Within r²SCAN, ZnRhCa (Pnma, No. 62) is found to have a reflectance (450 nm) of 54 %, a reflectance (550 nm) of 55 %, a reflectance (633 nm) of 55 % and a reflectance (650 nm) of 56 %.